Calculated properties

r2SCAN gives CaRuPF in No. 129 an unsigned quadrupole coupling constant (QCC) of Ru of 70.2 MHz, a max. NQR freq. (Ru) of 21.1 MHz, a Vzz(P) of -3.19 ×10²¹ V/m², a P quadrupolar asymmetry parameter ηQ of 0.00, a Vzz(F) of 0.13 ×10²¹ V/m² and a F quadrupolar asymmetry parameter ηQ of 0.00. r2SCAN gives YBi₁₅Ti₁₂O₄₈ in No. 1 an E_above_hull of 0.0 meV atom⁻¹, an E_coh of 5.42 eV atom⁻¹, a density ρ of 7.77 g/cc and a spin-orbit-corrected formation energy per atom of -2.283 eV atom⁻¹. r2SCAN+rVV10 predicts that NbOsTe₄ in No. 31 has a mean atoms-in-molecules (AIM) basin volume for Os of 18.7 Å3, a mean atoms-in-molecules (AIM) basin volume for Nb of 14.5 Å3 and a mean atoms-in-molecules (AIM) basin volume for Te of 30.8 Å3. r2SCAN+rVV10 predicts that BaSrMgSbP in Cmc21 has a Vzz(Ba) of 9.07 ×10²¹ V/m², a Ba quadrupolar asymmetry parameter ηQ of 0.75, an unsigned quadrupole coupling constant (QCC) of Ba of 51.7 MHz, a max. NQR freq. (Ba) of 28.2 MHz, a Vzz(Sr) of -3.13 ×10²¹ V/m² and a Sr quadrupolar asymmetry parameter ηQ of 0.90.